β-Si3N4, point defect Zn_Si, -1 charge state, S = 1/2, symmetry close to Cs
functional: DD-PBE0 on HSE06 geometries
net spin on all the N atoms: 0.98 electrons
net spin on all the Si atoms: 0.01 electrons
net spin on all the Zn atoms: 0.01 electrons